DFT results

When ZnAg$_{6}$Al (#187) (on the lattice of MgAg6Al) is calculated with HISS, the computed energy gap is 0.00 eV.

When ordered HgSe$_{0.75}$Te$_{0.25}$ (#38) is calculated with Stillinger-Weber (force field), the bulk modulus B is 49 GPa.

When Sn3Si3N8 (R-3m) is calculated with r2SCAN+rVV10, the electron band mass is 0.22 mₑ.

When HfNbCu (#129) is calculated with HSE06 (remark: without LO-TO splitting), the ω$_{max}$(Γ) is 240 1/cm.

When Ag2AuTlTiS4 (P-42m) is calculated with r2SCAN, the mean atomic volume is 25.6 Å³/atom.

We ran r2SCAN on IrPt3Si8 (Pm-3m) (remark: without LO-TO splitting) and found that its ω$_{max}$(Γ) is 426 1/cm.

We ran MS2 on ScIr3 (Pm-3m) (on the lattice of TiIr3) and found that its computed energy gap is 0.00 eV.

When TaAg (P4/mmm) is calculated with r2SCAN+rVV10, the ρλ figure of merit for basal-plane transport is 5.365 10⁻¹⁶ Ω m² and the c-axis resistivity–mean free path product is 13.08 10⁻¹⁶ Ω m².

We ran LDA on MgCdZn3Se5 (R3m) (on the lattice of MgCdZn3S5) and found that its computed energy gap is 1.42 eV.

We ran HSE06 on Sr$_{2}$PI (#164) and found that its computed energy gap is 2.20 eV.

We ran GFN1-xTB (tight binding) on Cu$_{2}$ZnBr$_{4}$ (#111) and found that its Voigt–Reuss–Hill shear modulus is 9.01 GPa, its Hill-averaged Young's modulus is 23.94 GPa, its elastic constant C$_{11}$ is 29.53 GPa, its elastic constant C$_{12}$ is 18.41 GPa and its elastic constant C$_{13}$ is 20.04 GPa.

We ran PBEsol on Y$_{2}$Pd$_{2}$Ge (#71) and found that its lowest zone-center optical phonon frequency (negative if imaginary) is 82.42 1/cm, its electron-phonon coupling strength λ is 0.620 and its electron mean free path at room temperature is 3.100 nm.

When K3BiSe4 (Cmmm) is calculated with PBEsol, the formation energy per atom is -0.65 eV per atom.

When Li$_{2}$CdGeS$_{2}$Te$_{2}$ (#42) is calculated with PBEsol, the computed smallest direct gap is 0.366 eV.

We ran r2SCAN on CuY$_{3}$N$_{2}$S$_{2}$ (#115) and found that its formation energy per atom is -1.52 eV per atom.

We ran SCAN+rVV10 on nickel perrhenate (NiRe$_{2}$O$_{8}$) (#164) (+2% biaxial strain in the (0001) plane) and found that its maximum atom-resolved spin moment is 1.714 μB, its E(ε) − E(0) is 3.621 meV atom⁻¹ and its mean in-plane stress (negative in compression) is 1.819 GPa.

We ran r2SCAN on AgCuIn$_{2}$Te$_{4}$ (#121) (+2% biaxial strain in the (001) plane) and found that its lattice strain perpendicular to the (001) planes is -2.604 %.

We ran QSGW on ScAl3N4 (Amm2) and found that its computed smallest direct gap is 5.338 eV.

When ScCo3B2 (P6/mmm) is calculated with LDA (VWN), the near-Fermi-level density of states (DOS, window half-width ≈ 0.4 eV) is 0.599 states/eV per atom.

We ran PBEsol on MgPd$_{5}$ (#65) (at 4.5 GPa) and found that its lowest zone-center optical phonon frequency (negative if imaginary) is 132.2 1/cm.

We ran PBEsol on ordered Sr$_{3}$Si$_{0.5}$Ge$_{0.5}$O (#44) (at 2 GPa) and found that its lowest zone-center optical phonon frequency (negative if imaginary) is 13.35 1/cm.

We ran HSE06+D3(BJ) on ordered In$_{0.5}$Ga$_{0.5}$S$_{0.75}$Se$_{0.25}$ (#8) (+1% biaxial strain in the (100) plane) and found that its computed smallest direct gap is 1.614 eV, its E(ε) − E(0) is 1.656 meV atom⁻¹ and its mean in-plane stress (negative in compression) is 1.095 GPa.

We ran MACE-MPA-0 (machine-learned potential) on CaTa2O6 (Imm2) and found that its lowest zone-center optical phonon frequency (negative if imaginary) is -70.81 1/cm.

We ran PBEsol on ordered Sc$_{0.25}$Ga$_{0.25}$Al$_{0.5}$N (#156) and found that its static relative permittivity is 10.6.

We ran r2SCAN+SOC on Ag$_{2}$Cu$_{3}$Ge (#166) and found that its mean atomic volume is 14.1 Å³/atom.

When WPt$_{8}$ (#139) is calculated with rev-vdW-DF2, the mean atomic volume is 15.4 Å³/atom.

Experimentally, unstrained MgGa2O4 (spinel, Fd-3m) has a static permittivity of 9.3 (maximum value among ceramics). We ran PBEsol on MgGa2O4 (Cmcm) (on the lattice of MgAl2O4) and found that its static relative permittivity is 18.6.

In the lab, unstrained TiO2 (anatase, I41/amd) shows a smallest direct gap of 3.5 eV. We ran LDA on titanium dioxide(B) (+1% uniaxial strain along [001]) and found that its computed smallest direct gap is 2.900 eV.

When Ti$_{2}$SnS$_{2}$Se$_{4}$ (#156) is calculated with rev-vdW-DF2, the mean atomic volume is 22.7 Å³/atom.

We ran r2SCAN on SrZn (#166) and found that its computed energy gap is 0.00 eV.

We ran SevenNet-0 (machine-learned potential) on Sr2BiCl2 (I4/mmm) (remark: without LO-TO splitting) and found that its ω$_{max}$(Γ) is 203 1/cm.

When RhIn$_{2}$ (#225) is calculated with PBEsol, the avg. Fermi velocity v$_{F}$ is 8.492 10⁵ m/s, the Voigt–Reuss–Hill shear modulus is 31.54 GPa, the Hill-averaged Young's modulus is 86.26 GPa, the direction-averaged Drude plasma frequency is 7.125 eV, the mean ρ$_{0}$ × λ over crystal directions is 8.916 10⁻¹⁶ Ω m² and the ΔE relative to I4/mcm is 52.93 meV atom⁻¹.